DFT results

1. YRu₃B₂ (P6/mmm), neutral antisite Ru on the Y sublattice, vs. pure elements, 36 atoms/cell: DFT (PBEsol) formation energy 2.73 eV
2. ordered Ge₀.₂₅Si₀.₇₅ (Pmn2₁), neutral vacant Ge site, 32-atom supercell at +1.5% equibiaxial strain parallel to (001), Si-rich growth conditions: LAK (remark: doubtful: it includes the strain energy of another functional's geometry) formation energy 4.63 eV